Calculated properties

Formula & Space group & Theory & Result \\
\hline
Ca1 In3 Pd4 Sr2 & P-4m2 & DFT (r2SCAN) & Sr 4d contribution to N(E$_F$) in states per eV per Sr atom 0.48; Ca 3d contribution to N(E$_F$) in states per eV per Ca atom 0.36; Pd 4d contribution to N(E$_F$) in states per eV per Pd atom 0.22; In 5s contribution to N(E$_F$) in states per eV per In atom 0.079; In 5p contribution to N(E$_F$) in states per eV per In atom 0.81 \\
Sn5As4S & I4/mmm & DFT (r2SCAN) & Sn 5s contribution to N(E$_F$) in states per eV per Sn atom 0.17; Sn 5p contribution to N(E$_F$) in states per eV per Sn atom 0.22; As 4s contribution to N(E$_F$) in states per eV per As atom 0.029; As 4p contribution to N(E$_F$) in states per eV per As atom 0.38; S 3p contribution to N(E$_F$) in states per eV per S atom 0.18 \\
Ba1 Ca3 Rh1 & Imm2 & DFT (r2SCAN) & Ba 5d contribution to N(E$_F$) in states per eV per Ba atom 0.73; Ca 3d contribution to N(E$_F$) in states per eV per Ca atom 0.37; Rh 4d contribution to N(E$_F$) in states per eV per Rh atom 0.16 \\
Cu1 Pd4 Sc2 Sn1 & R-3m & DFT (r2SCAN) & Sc 3d contribution to N(E$_F$) in states per eV per Sc atom 0.57; Pd 4d contribution to N(E$_F$) in states per eV per Pd atom 0.19; Cu 3d contribution to N(E$_F$) in states per eV per Cu atom 0.094; Sn 5s contribution to N(E$_F$) in states per eV per Sn atom 0.028; Sn 5p contribution to N(E$_F$) in states per eV per Sn atom 0.50 \\
Ga5 Pt1 & P2$_1$/m & DFT (r2SCAN) & Pt 5d contribution to N(E$_F$) in states per eV per Pt atom 0.13; Ga 4s contribution to N(E$_F$) in states per eV per Ga atom 0.052; Ga 4p contribution to N(E$_F$) in states per eV per Ga atom 0.22 \\
Al9 Mg5 & R-3m & DFT (r2SCAN) & Al 3p contribution to N(E$_F$) in states per eV per Al atom 0.32 \\
P1 Ru1 Ti1 & Pnma & DFT (r2SCAN) & Ti 3d contribution to N(E$_F$) in states per eV per Ti atom 1.12; Ru 4d contribution to N(E$_F$) in states per eV per Ru atom 0.76; P 3p contribution to N(E$_F$) in states per eV per P atom 0.14 \\
Cr1 Ir1 Rh1 W1 & Pmmm & DFT (r2SCAN) & W 5d contribution to N(E$_F$) in states per eV per W atom 0.48; Cr 3d contribution to N(E$_F$) in states per eV per Cr atom 0.60; Rh 4d contribution to N(E$_F$) in states per eV per Rh atom 0.31; Ir 5d contribution to N(E$_F$) in states per eV per Ir atom 0.28 \\